{"formula": "amorphous Ga-Zn oxide (Ga:Zn = 1:1)", "case": "Zn atom (bonded to 5 O; 3.78 Å from the defect) at interstitial H (charge -1; as H on metal; nearest metals Zn at 1.7 Å, Zn at 1.9 Å, Ga at 2.4 Å, Ga at 3.2 Å and Zn at 3.3 Å)", "xc": "r²SCAN", "remark": "not checked against measurements; a learned potential made the glass; usually not the lowest form at this charge; without the cell's charged background, about 0.2 eV higher per unit of positive charge; with the core hole its sign may differ", "initial-state ΔBE(Zn 1s) vs. the Zn mean in the defect-free film [eV]": -0.07, "Zn 1s binding energy shift without final-state effects, relative to the same atom in the absence of the defect [eV]": -0.02}
{"formula": "Nb(110) with a terrace Cl coverage of 4.9 nm⁻²", "case": "etch step *NbCl2 + *Cl → NbCl3(g) (the Nb is an adatom, and takes Cl from the terrace), simulation cell with a 1.23 nm² cross-section parallel to the surface", "xc": "rev-vdW-DF2//r2SCAN+rVV10", "remark": "not checked against measurements; the saddle may be that of another motion", "energy barrier [eV]": 0.49, "reverse barrier height referenced to the adsorbed products [eV]": 0.36}
{"formula": "B-Nb2O5", "sg": "#15", "case": "C_i", "xc": "HSE", "remark": "a lower state may be missing; this method missed its lab check on levels", "300 K emission peak width (FWHM) for capture of a VBM hole by the +3 charge state [eV]": 0.74}
{"formula": "amorphous TiO2 with 4.1 OH nm⁻² after the reaction O-H* + MoOF4 → O-MoOF3* + HF", "case": "reaction MoOF3* + H2 → MoHF3(OH)*, cell footprint 1.46 nm²", "xc": "ωB97M-V//r2SCAN+rVV10", "remark": "not checked against measurements; one patch of a glass that a learned potential made; the reference surface relaxed to a lower form", "activation barrier relative to the adsorbed state [eV]": 1.98, "TS energy relative to separated reactants [eV]": 1.83, "ΔE, separated reactants → adsorbed products [eV]": 0.69}
{"formula": "InGaZnO4 (amorphous)", "case": "O atom (bonded to 1 Ga and 2 Zn; 3.96 Å from the defect) at an O vacancy holding one H (charge +1; as H on metal; the missing O was bonded to 2 In and 2 Zn; nearest metals In at 2.0 Å, Zn at 2.2 Å, Zn at 2.2 Å, In at 2.6 Å and Zn at 3.2 Å)", "xc": "r²SCAN", "remark": "such values missed their lab check; a learned potential made the glass", "electric quadrupole coupling constant C_Q of the O-17 nucleus [MHz]": 3.16, "electric-field-gradient (EFG) asymmetry η": 0.40}
{"formula": "CHNH2* → CHNH* + H* on Hf/N-terminated HfN(100)", "xc": "rev-vdW-DF2", "remark": "this method missed its lab check", "activation energy from the adsorbed reactant [eV]": 0.54}
{"formula": "H/Si(001)-(2×1) (H on the remaining sites, one Sb at the other end of the first atom's dimer)", "case": "reaction Cl* + H* → HCl(g) (recombinative desorption) at neighbouring atoms of two dimers in one row (Si-Cl and Si-H), bare Sb (no H), cell area 2.36 nm²", "xc": "HSE06-D3(BJ)//r2SCAN+rVV10", "remark": "not checked against measurements", "energy change of reaction, final state = separated products [eV]": 3.18}
{"formula": "the gas-phase ligand exchange Ir(acac)(CO)2 + SiH2I2 → IrI(CO)2 + SiH2IOC(CH3)(CHC(CH3)(O))", "case": "acac: acetylacetonate", "xc": "ωB97M-V//ωB97X-D3(BJ)", "remark": "not checked against measurements", "singlet TS enthalpy at 298 K with respect to the isolated reactants (step 2 of 2) [kJ mol⁻¹]": 60.8}
{"formula": "reaction Ti(cyclo[CCHCHCHCH])* → Ti* + cyclo[CCHCHCHCH]* on Si-terminated TiSi(210) (axes b < c < a)", "xc": "rev-vdW-DF2", "remark": "this method puts whole depositions too far uphill", "reaction energy at infinite separation of the adsorbed species [eV]": 1.26}
{"formula": "hydroxylated (-111) surface of monoclinic ZrO2, with 4.5 bridging OH groups per nm²", "case": "reaction OH* + EtOH → OEt* + H2O (EtOH = ethanol), 1.33 nm² supercell, gas pressure 10 Pa", "xc": "transition-state theory on optB88-vdW//r2SCAN+rVV10", "remark": "r2SCAN+rVV10 missed its lab check on sticking probabilities; an upper limit; includes a rearrangement of the surface; no saddle was found", "log10 of net reaction events per site per second at 150 °C, disregarding competing reactions": 4.6, "log10 of net reaction events per site per second at 250 °C, disregarding competing reactions": 4.5, "log10 of net reaction events per site per second at 350 °C, disregarding competing reactions": 4.5, "log10 of net reaction events per site per second at 450 °C, disregarding competing reactions": 4.4}
{"formula": "Si", "sg": "#227", "case": "stretched along [100] with all other stress components relaxed to a constant 4 GPa hydrostatic pressure, stress and strain in excess of their hydrostatic values", "xc": "r²SCAN", "transverse strain along [010] at 15% tensile strain [%]": -3.3, "transverse strain along [010] at 17.5% tensile strain [%]": -3.7, "transverse strain along [010] at 20% tensile strain [%]": -4.1, "transverse strain along [010] at 22.5% tensile strain [%]": -4.5, "transverse strain along [010] at 25% tensile strain [%]": -5.3, "transverse strain along [010] at 27.5% tensile strain [%]": -6.6}
{"formula": "clean W(110)", "case": "triethylaluminium adsorbed on a full inhibitor layer of (dimethylamino)trimethylsilane (bound by SiMe3(NMe2) → SiC5H14N* + ½ H2; 2.0 per nm²), less one molecule per cell,, cell footprint 1.48 nm²", "xc": "transition-state theory on r2SCAN+rVV10", "remark": "not checked against measurements; with estimated vibrations", "Arrhenius desorption activation energy of the intact molecule at 250 °C [eV]": 2.64, "log10 of the prefactor of molecular desorption in s⁻¹ at 250 °C": 20.4, "base-10 logarithm of the rate constant for desorption of the intact molecule in s⁻¹ at 150 °C": -11.1, "base-10 logarithm of the rate constant for desorption of the intact molecule in s⁻¹ at 250 °C": -5.0, "base-10 logarithm of the rate constant for desorption of the intact molecule in s⁻¹ at 350 °C": -1.0}
{"formula": "aqueous oxidation of the Si-C bond of Si(OH)3-CH2SiH3 (a cluster model of SiC or SiCO) by peracetic acid", "case": "stepwise oxidation mechanism, 3 additional explicit waters, etchant concentration 1 mol/L", "xc": "ωB97M-V/SMD//B3LYP-D4", "remark": "this method missed its lab check; probably too high, as this functional overestimates saddles with a long O-O bond", "overall free-energy barrier ΔG‡ (25 °C, largest climb from the reactants or any earlier minimum) [kJ mol⁻¹]": 155.6, "log10(k_Eyring/s⁻¹) per bond at 25 °C with 1 mol/L etchant": -14.5, "base-10 logarithm of the second-order rate constant per bond in L/(mol·s) from the Eyring equation at 25 °C and infinite dilution": -14.5}
{"formula": "clean Cu(111)", "case": "reaction HfI4 → HfI3* + I* at a full inhibitor layer of acetic acid (bound by AcOH → C2H3O2* + ½ H2; 6.7 per nm²), less one molecule per cell,, 1.48 nm² supercell, gas pressure 10 Pa", "xc": "transition-state theory on optB88-vdW//r2SCAN+rVV10", "remark": "not checked against measurements; from a constrained structure, not a true saddle; the inhibitors move aside, over an unknown barrier; the top may be a constrained point on the way into the layer; with estimated vibrations", "log10 of net reaction events per site per second at 150 °C, disregarding competing reactions": -1.5, "log10 of net reaction events per site per second at 250 °C, disregarding competing reactions": -1.2, "log10 of net reaction events per site per second at 350 °C, disregarding competing reactions": -1.0}
{"formula": "oxygen vacancy in a stack of (001)-oriented monoclinic HfO2 between two TaC(001) electrodes", "case": "in m-HfO2, 4.7 Å from the outermost atomic plane of the electrode at interface 2, coordinated by 3 Hf, 7.5×10¹³ cm⁻²", "xc": "HSE", "remark": "one site in one model; not checked against measurements", "E^f at E_F of the metal electrode, vs. O2 molecules [eV]": 5.78, "energy change on transferring O from this site to an interstitial site within the gate metal (negative if favorable) [eV]": 7.27, "energy cost of moving oxygen from this site into an existing carbon vacancy in the electrode (negative when favourable) [eV]": 3.49, "relocation energy of oxygen from this site to the nearest interface (negative if favorable) [eV]": 1.14}
{"formula": "zinc-blende ZnS", "sg": "F-43m", "case": "Sb on S's site", "xc": "HSE", "nearest-neighbour Sb–Zn distance, charge state 0 [Å]": 2.50, "off-centre displacement of the Sb atom at charge 0 [Å]": 0.05, "nearest-neighbour Sb–Zn distance, charge state -1 [Å]": 2.45, "off-centre displacement of the Sb atom at charge -1 [Å]": 0.01}
{"formula": "α-quartz SiO2", "sg": "#154", "case": "As_O, μ_tot(q = 0) = 1 μB, μ_tot(q = -1) = 0 μB", "xc": "HISS", "remark": "a lower state was found", "configuration-coordinate difference ΔQ between the q = 0 and q = -1 equilibrium geometries [amu^½ Å]": 1.81, "largest atomic displacement between the 0 and -1 charge states [Å]": 0.12}
{"formula": "hydroxyl-covered monoclinic HfO2(-111) with OH densities of 2.3 nm⁻² (terminal) and 2.3 nm⁻² (bridging)", "case": "N atom (in C9H24HfN3; bonded to 2 C and Hf, and to Hf of the surface; one of 2 alike) of the adsorbed product of the step O-H* + Hf(NEtMe)4 → O-Hf(NEtMe)3* + HNEtMe, at a coverage of 0.76/nm²", "xc": "PBEsol ΔSCF on r2SCAN+rVV10 geometries", "remark": "not checked against measurements; the product may have lower forms", "N 1s core-electron binding energy (CEBE) relative to that of N with 2 C and one Hf as bonded neighbors in the free TEMAH molecule [eV]": 0.18}
{"formula": "β-Si3N4(0001) with 6.0 OH and 6.0 NH per nm²", "case": "etch step (*N)2(*NH)Si(OH) + HF(g) → (*N)2SiF(OH)···*NH2 (HF adding across the Si-N back bond (to *NH)), 1.50 nm² cell", "xc": "r2SCAN+rVV10", "remark": "one edge is a state of the slab's back; the surface is metastable, as it has a lower form", "position of the slab's highest filled level prior to reaction, with the vacuum level set to zero [eV]": -6.62, "E_LUMO (slab, before reaction, vs. vacuum) [eV]": -1.99}
{"formula": "SiH3Cl adsorbed on Si-terminated C54-TiSi2(111)", "xc": "detailed balance with unit sticking on r2SCAN+rVV10//rev-vdW-DF2", "remark": "the same calculation in rev-vdW-DF2 missed its lab check on binding energies; a pose with a barely broken bond is lower; some starts fell apart, so it may be short-lived", "log10(k_d/s⁻¹) for desorption at 200 °C": 12.3, "log10(k_d/s⁻¹) for desorption at 300 °C": 12.7, "log10(k_d/s⁻¹) for desorption at 400 °C": 12.9}
{"formula": "indium phosphide (InP)", "sg": "#186", "case": "(11-20) prismatic stacking fault, R = 1/2[1-101]", "xc": "PBEsol on r2SCAN geometries", "remark": "not checked against measurements", "fault energy per unit area [mJ/m²]": 373}
{"formula": "wurtzite AlN alloyed with B at 4.17% of the cation sites", "case": "(0001) epitaxial film, +1% biaxial strain, alloy modeled by one Al46B2N48 SQS", "xc": "r2SCAN+rVV10", "mean Bader charge on Al atoms [e]": 2.50, "mean Bader charge on B atoms [e]": 2.18, "mean Bader charge on N atoms [e]": -2.49}
{"formula": "clean Ru(0001)", "case": "C atom (in C9H10O3Ru; bonded to O and Ru, and to 3 Ru of the surface) of reacted tricarbonyl(2,3-dimethylbutadiene)ruthenium (split into C8H10O2Ru (on Ru) and CO (on Ru)), at a coverage of 0.99/nm²", "xc": "RPBE ΔSCF on r2SCAN+rVV10 geometries", "remark": "not checked against measurements; other products may be lower", "C 1s XPS chemical shift vs. C bonded to O and Ru in the free Ru(dmbd)(CO)3 molecule, corrected by adding the bare surface's work function [eV]": -2.70}
{"formula": "monolayer MoS2, after adsorbing 1.4 F per nm²", "case": "removal of one surface atom as SF2(g), 1.40 nm² cell", "xc": "HSE06//r2SCAN+rVV10", "remark": "not checked against measurements; an upper bound", "ΔE_removal at the most favorable site found, with any ligands drawn from the surface [eV]": 1.32}
{"formula": "supported W_6 cluster on bare TiN(100)", "case": "not reacted with the substrate", "xc": "RPBE", "remark": "the same calculation in r2SCAN+rVV10 missed its lab check; a larger cell may hold a lower, longer shape", "energy of the heaped or upright form less the flat-lying form [eV]": -0.39}
{"formula": "gas-phase dissociative ionization e⁻ + Rh(EtCp)(C2H4) → Rh(C2H4) + EtCp⁺ + 2 e⁻", "xc": "r2SCAN-D4//ωB97X-D3(BJ)", "remark": "not checked against measurements; a ground state's spin is unsure", "thermochemical threshold E_th(0 K) [eV]": 11.05}
{"formula": "an isolated pair of neutral Co atoms", "case": "lowest electronic state found, relative to the separate atoms", "xc": "scalar-relativistic ωB97M-V", "remark": "not checked against measurements", "potential energy of interaction with the atoms 1.2 Å apart [eV]": 23.21, "potential energy of interaction with the atoms 1.3 Å apart [eV]": 13.89, "potential energy of interaction with the atoms 1.4 Å apart [eV]": 8.635, "potential energy of interaction with the atoms 1.5 Å apart [eV]": 5.038, "potential energy of interaction with the atoms 1.6 Å apart [eV]": 2.976, "potential energy of interaction with the atoms 1.8 Å apart [eV]": 0.806}
{"formula": "Ga⁺ + S⁻ ion-pair channel in gas-phase electron–GaS collisions", "xc": "ωB97M-V//ωB97X-D3(BJ)", "remark": "not checked against measurements", "thermochemical threshold E_th(0 K) [eV]": 7.29}
{"formula": "magnesium oxide (MgO)", "sg": "#225", "case": "C_O, +1 charge state, total spin 3/2, nearly octahedral (O_h) symmetry", "xc": "DD-PBE0 on HSE06 geometries", "remark": "such values missed their lab check; not corrected for spin contamination; values under 150 MHz may be the supercell's", "axial ZFS D_SS from the spin-spin interaction alone [MHz]": -1, "magnitude of the zero-field splitting parameter E (spin-spin contribution only) [MHz]": 0.00}
{"formula": "α-Al2O3 (surface orientation (0001), no adsorbates)", "case": "ordered monolayer of the amine C4H11N (R-NH2 → RNH2*, R = butyl), 5.11 molecules per square nanometre, with 1 in the computational cell", "xc": "rev-vdW-DF2", "number of tail bonds in the gauche conformation [per cell]": 0, "average number of bonds formed with the substrate [per molecule]": 1, "molecule–substrate bond length d(N–Al) [Å]": 2.03}
{"formula": "shorted BaTiO3-based FeCAP (P4mm phase, (001) orientation) with Pt(001) electrodes", "case": "21 cation planes thick, ending in BaO, fcc Pt strained to fit the film, abrupt single-domain model", "xc": "r2SCAN+rVV10", "remark": "not checked against measurements", "out-of-plane electric field E_z inside the film (negative if antiparallel to P) [MV/cm]": 1.1}
{"formula": "gallium nitride (GaN)", "sg": "#186", "case": "wurtzite, (11-22)[-1-123] shear, all other stress components relaxed", "xc": "RPBE", "remark": "the same calculation in r2SCAN missed its lab check", "τ_ideal (true shear stress, first peak) [GPa]": 18.8}